At the DD-PBE0 on HSE06 geometries level, Cr on the La site (CrLa) in hexagonal La<sub>2</sub>O<sub>3</sub> (q = 0, S = 3/2, approximate Cs symmetry) shows a sum of Cr atomic spin populations of 2.78 electrons, a sum of La atomic spin populations of 0.03 electrons and a sum of O atomic spin populations of 0.19 electrons.
At the PBEsol on HSE06 geometries level, Cr on the Zr site (CrZr) in monoclinic ZrO<sub>2</sub> (space group P2<sub>1</sub>/c) (charge state 0, total spin 1, approximate point group C1) shows a sum of Cr atomic spin populations of 1.94 electrons, a sum of O atomic spin populations of 0.02 electrons and a sum of Zr atomic spin populations of 0.04 electrons.